{"formula": "Cr6C5", "sg": "C2/m", "xc": "GGA-PBEsol", "remark": "without LO-TO splitting", "highest Γ-point phonon frequency [cm^-1]": 901}
{"formula": "Ca3PbS4", "sg": "Cmmm", "xc": "PET-OMat-S (machine-learned potential)", "remark": "without LO-TO splitting", "highest Γ-point phonon frequency [cm^-1]": 256}
{"formula": "NaRb2P", "sg": "P6_3/mmc", "xc": "vdW-DF3-opt2", "remark": "without LO-TO splitting", "highest Γ-point phonon frequency [cm^-1]": 170}
{"formula": "InNiAuAg", "sg": "P3m1", "xc": "r²SCAN", "remark": "without LO-TO splitting", "highest Γ-point phonon frequency [cm^-1]": 234}